Simulation summary

Calculations on tetragonal RbCd4P3 in P4/mmm with r²SCAN+rVV10 yield a density of 5.24 g/cm³, an energy above competing phases of 24 meV/atom and a cohesive energy of 2.36 eV/atom.
With r²SCAN+rVV10, we obtain for orthorhombic Bi4O5S in Pmn21 a volume of 17 Å³/atom.
With PBEsol+DMFT at 600 K, paramagnetic, we obtain for orthorhombic Cs2Li2CrSe4 in Ibam (double counting: following, kelvin: 600) a gap of the paramagnet by DMFT of 0.6 eV, a paramagnet's largest lasting local moment along one axis by DMFT of 2.2 μB and a largest instantaneous local moment along one axis by DMFT of 2.66 μB.
Calculations on orthorhombic Tl2CuF4 in Cmce with r2SCAN (remark: the magnetic order is undecided) yield a magnetic moment of 0.1 μB/atom.